DFT results

Q: What does ωB97X-D3(BJ) give for gaseous MgCpPh⁺ (doublet, cation of: (cyclopentadienyl)(phenyl)magnesium)?
A: The Hirshfeld charge on the Mg atom is 0.54 e, the Hirshfeld charge on the cyclopentadienyl ligand is -0.10 e, the Hirshfeld charge on the phenyl ligand is 0.56 e, the Hirshfeld spin population on the Mg atom is 0.01, the Hirshfeld spin population on the cyclopentadienyl ligand is 0.00 and the Hirshfeld spin population on the phenyl ligand is 0.99.